crystal, system, functional, remark, lower limit of log10 r_uptake(Cu(111)) − log10 r_uptake(SiO2) at 150 °C, lower limit of log10 r_uptake(Cu(111)) − log10 r_uptake(SiO2) at 250 °C, lower limit of log10 r_uptake(Cu(111)) − log10 r_uptake(SiO2) at 350 °C, "orders of magnitude by which uptake on Cu(111) is faster than on SiO2 at 150 °C, upper limit", "orders of magnitude by which uptake on Cu(111) is faster than on SiO2 at 250 °C, upper limit", "orders of magnitude by which uptake on Cu(111) is faster than on SiO2 at 350 °C, upper limit"
bare Cu(111) vs. a-SiO2 (4.1 OH/nm²), "initial uptake of methoxo(methyl)bis(methylcyclopentadienyl)hafnium after the inhibitor pyridine (100 Pa; a layer with a one-molecule gap in each cell wherever it stays), precursor partial pressure 10 Pa", transition-state theory on optB88-vdW//r2SCAN+rVV10 (no better than guessing on published processes), "r2SCAN+rVV10 missed its lab check on sticking probabilities; first steps on ideal surfaces, not a film's selectivity; one patch of a glass that a learned potential made; the limits are for a further step that takes 1 s or no time; the reference surface relaxed to a lower form; the slab has a lower form; this approach missed its lab check on selectivity; uptake on Cu(111) may be too low", -10.3, -9.7, -9.2, -2.1, -3.1, -3.6